Simulation summary

crystal; symmetry; method; remark; E_mix (ref. ScInSe₂ and YInSe₂, both R3̄m) [meV atom⁻¹]
YSc₂In₃Se₆; C2/m, #12; LDA; doubtful: it includes the strain energy of another functional's geometry; 4.797